Computed values

- rhombohedral Al₇Cu₂YCa₂ in R3̄m: DFT-r2SCAN states at the Fermi level 0.36 per eV per atom
- La4Ir2Sn3Ge2 in C2/m: DFT-r2SCAN states at the Fermi level 0.60 per eV per atom
- monoclinic CoNiS₄ in P2/m: r2SCAN+rVV10 states at the Fermi level 0.26 per eV per atom
- cubic Rh₃TmC in Pm3̄m: DFT-r2SCAN states at the Fermi level 0.081 per eV per atom